First-principles data

tetragonal CaMgBi (I4/mmm) by r2SCAN+rVV10 → modulus of elasticity in shear 28.9 GPa, tensile modulus 70.7 GPa, Poisson coefficient 0.22, calculated density 5.43 g/cm^3, B 42.7 GPa, universal anisotropy index A^U 0.41
tetragonal MgNi₅Al₄ (P4/mmm) by r2SCAN → modulus of elasticity in shear 68.0 GPa, tensile modulus 177 GPa, Poisson coefficient 0.30, calculated density 5.82 g/cm^3, B 149 GPa, universal anisotropy index A^U 2.6